First-principles data

hydroxylated α-cristobalite SiO2(101) (single silanols, 4.9 OH/nm²), band of the symmetric C-H stretch of CH3 bonded to O (one mode per cell) at the reacting site after the step O-H* + SiMe3(OMe) → O-SiMe2(OMe)* + CH4, cell area 1.6 nm²; r2SCAN+rVV10 (remark: not checked against measurements; the product may have lower forms); per-cell infrared absorption intensity for light polarized normal to the surface 19 km/mol
nickel interstitial in amorphous SiBCN with 8% hydrogen, mean of per-cell minimum-energy sites; HSE06 on r2SCAN geometries (remark: not checked against measurements; the glass is a bond-switching model; the guest binds to a flaw of the glass in some cells); (0/−) defect level above the top of the valence band 2.50 eV
distorted form of the adsorbate-free c-TaN(100) surface, Cl atom (bonded to Si, and to Ta of the surface; one of 3 alike) of intact adsorbed SiCl4, θ = 0.65 nm⁻²; r2SCAN+rVV10 (remark: the thin slab distorts; the surface is metastable, as it has a lower form; partly dissociated, with a bond stretched by over 18%; at best metastable, as a reacted form is lower); chlorine–silicon bond length 2.40 angstrom; interatomic distance of the Cl-Ta bond (adsorbate to substrate) 2.53 angstrom; height h above the top non-H atom of the adsorbate-free slab 1.9 angstrom
third transition state in the aqueous cleavage of the Si-O bond of Si(NH2)3-OSiH3 (a cluster model of silicon oxynitride) by two HF, 3 further explicit waters, etchant at 1 mol/L, its parts already together, associative path; at this point: Si-F forms; B3LYP-D4/C-PCM; r(Si–O_leaving) 1.668 angstrom; imaginary-mode frequency ν_i (magnitude) 48 1/cm; forming Si–F bond distance 2.801 angstrom; entering group–reaction centre–leaving group angle 77 degrees
RuOF4* → RuF4* + O* on Ru(0001) precovered with 7.9 CO/nm², surface cell area 1.02 nm²; rev-vdW-DF2 (remark: this method missed its lab check on clean surfaces' barriers); E_a from the adsorbed reactant 0.17 eV; E_TS relative to the gas-phase reactant -3.73 eV; change in transition-state energy from the clean surface, with both energies relative to the gas 0.82 eV
substitutionally Ti-doped Zn2SnO4 (P4122) (6.25% of Zn sites, 1.5×10²¹ cm⁻³), periodic supercell, dopant charge state q = 0, site next to 6 O, undoped r2SCAN cell parameters, site point group 2, SOC not included; LAK on r2SCAN geometries (remark: not checked against measurements); electron–dopant coupling strength (RMS matrix element × cell volume, Δk = 0.81 Å⁻¹, 1.69 eV from the CB edge) 13 eV Å³
wurtzite AlN with Ca on 8.33% of the cation sites and Ti on 8.33% of the cation sites, (0001) film at +3% biaxial strain, one quasi-random Al40Ca4Ti4N48 cell, uniform polarization reversal through the layered hexagonal structure; DFT (r2SCAN) (remark: not checked against measurements); ferroelectric switching barrier 182.5 meV per formula unit; total energy change on polarization reversal with the dopant configuration frozen 14.9 meV per formula unit; P_s = ΔP/2 along the c axis 111.7 μC cm⁻²
Sc(Me-amd)3 adsorbed on Al/Sc-terminated Al3Sc(111) precovered with 10.3 Sc per nm², 2.03 nm² cell, Me-amd: N,N'-dimethylacetamidinate; optB88-vdW//rev-vdW-DF2 (remark: the same calculation in rev-vdW-DF2 missed its lab check on clean surfaces; the surface itself rearranges); binding energy to the surface (negative if bound) -7.31 eV; ΔΔE_ads vs. clean surface (positive = weaker binding) -4.53 eV
IrAl (Pm-3m), Ta diffusing by the vacancy mechanism, occupying the Ir lattice site, associated with a missing Ir atom; DFT (r2SCAN) (remark: not checked against measurements; the ideal crystal is unstable in this method; an upper bound; activation energies built on it missed their lab check); barrier to long-range 3D migration 5.05 eV; highest transition-state energy among the impurity hops, referenced to the ground-state impurity–vacancy complex 3.16 eV
aqueous cleavage of the Si-P bond of SiH2(OH)-PH2 (a cluster model of phosphorus-doped silicon) by water (helped by NH3), 3 extra explicit H2O, [etchant] = 1 M, associative pathway; ωB97M-V/SMD//B3LYP-D4 (remark: this method missed its lab check; the change with temperature is unreliable); ΔG‡(80 °C, largest rise from reactants or any earlier minimum) 62.6 kJ mol⁻¹; log10(k_Eyring/s⁻¹) per bond at 80 °C with 1 mol/L etchant 3.6
the gas-phase protolysis Ta(CH3)3Cl2 + CH3CH2OH → Ta(CH3CH2O)(CH3)3Cl + HCl; transition-state theory with Eckart tunneling on r2SCAN-D4//ωB97X-D3(BJ) (remark: the same calculation in ωB97M-V missed its lab check on rates); base-10 logarithm of the limiting high-pressure rate constant k_∞ in cm³ molecule⁻¹ s⁻¹ at 100 °C -16.3; base-10 logarithm of the limiting high-pressure rate constant k_∞ in cm³ molecule⁻¹ s⁻¹ at 200 °C -16.0; base-10 logarithm of the limiting high-pressure rate constant k_∞ in cm³ molecule⁻¹ s⁻¹ at 300 °C -15.8; base-10 logarithm of the limiting high-pressure rate constant k_∞ in cm³ molecule⁻¹ s⁻¹ at 400 °C -15.6
a single H adatom on bare ZrN(100); transition-state theory on rev-vdW-DF2 with r2SCAN+rVV10's prefactor (remark: the same calculation in r2SCAN+rVV10 missed its lab check on barriers; the program warned about an electronic state); adatom hop rate per path along the easy diffusion direction at 25 °C 7.6e+08 s⁻¹; adatom hop rate per path along the easy diffusion direction at 100 °C 4.8e+09 s⁻¹; adatom hop rate per path along the easy diffusion direction at 250 °C 4e+10 s⁻¹; adatom hop rate per path along the easy diffusion direction at 400 °C 1.3e+11 s⁻¹
intermediate formed in water when H2F3⁻ cleaves the Si-O bond of Si(CH3)2(OH)-OSiH3 (cluster model of a low-k organosilicate), 3 further explicit waters, etchant at 1 mol/L, associative path; at this point: adduct; ωB97M-V/SMD//B3LYP-D4; WBI(Si–O_leaving) 0.47; net atomic charge of the silicon centre from intrinsic atomic orbitals 1.69 e; IAO charge on the leaving O -1.02 e; Wiberg bond order (WBO) of the new silicon–fluorine bond 0.40
AlN (aluminium nitride), As at the N position (As_N), net spin moment: 2 μB for charge +2, 1 μB for charge +1; HISS (remark: the spin is unsure); ΔQ in the one-dimensional configuration coordinate diagram (+2/+1) 1.56 amu^½ Å; largest shift in atomic position between the relaxed +2 and +1 charge states 0.14 angstrom
amorphous InGaZnO4 with a surface OH density of 6.9 nm⁻², band of the antisymmetric Zn-O stretch of O bonded to Al and two Zn (mixed with the skeletal bend at Al bonded to two Cl and two O; one mode per cell) at the reacting site before the step O-AlCl2* + H2O → O-AlCl(OH)* + HCl (earlier: AlCl3 monomer binds at O-H and loses Cl as HCl), cell area 1.2 nm²; rev-vdW-DF2 (remark: such values missed their lab check in r2SCAN+rVV10; one small patch, and a learned potential made the glass); vibrational frequency in the harmonic approximation 460 1/cm
amorphous In-Ga oxide (In:Ga = 2:1), In atom (bonded to 5 O; to 6 O without the defect; 2.11 Å from the defect) at an O vacancy (charge 0; the missing O was bonded to 2 In and 2 Ga; nearest metals In at 1.7 Å, Ga at 1.7 Å, In at 2.1 Å, Ga at 2.9 Å and Ga at 3.6 Å); DFT (r2SCAN) (remark: not checked against measurements; a learned potential made the glass; includes a lasting rearrangement of the glass; with the core hole its sign may differ); In 1s binding energy shift in the initial-state approximation, relative to the In mean in the pristine film 0.10 eV; defect-induced initial-state shift in the In 1s binding energy of the same atom 0.50 eV